DFT results

With r²SCAN+rVV10 + transition-state theory with a kT/h prefactor, we obtain for a near-interface Ga dangling bond with three N back-bonds at SiO$_2$ on both polar faces of Al$_{0.25}$Ga$_{0.75}$N (0.6 Å into the Al0.25Ga0.75N from interface 1, the metal face, (0001), of Al0.25Ga0.75N against SiO2, total charge 0, reaction: among the atoms of Ga• + HCl, a step that breaks Ga-Cl, Ga-H, Ga-O and Cl-H and forms Al-Cl and O-H) (remark: one path at one site in one model; a more direct path may be much lower; may include a change elsewhere in the stack; not checked against measurements) a log10 of the zero-point-corrected reverse rate per second (at 125 °C) of 2.7 and a log10 of the zero-point-corrected reverse rate per second (at 400 °C) of 7.1.
Calculations on a regular Si-N bond near the nitridated SiO$_2$/4H-SiC interface on either polar face of 4H-SiC (0.3 Å into the amorphous SiO2 from interface 1, the Si face, (0001), of 4H-SiC against nitrided SiO2, total charge 0, reaction: among the atoms of Si-N + HCl, a step that breaks Si-C and Cl-H and forms Si-Cl, Si-C and N-H) with r²SCAN+rVV10 + transition-state theory with a kT/h prefactor (remark: one path at one site in one model; a more direct path may be much lower; more than one step, with one saddle converged; not checked against measurements) yield a log10 of the zero-point-corrected reverse rate per second (at 125 °C) of -9.5 and a log10 of the zero-point-corrected reverse rate per second (at 400 °C) of -0.1.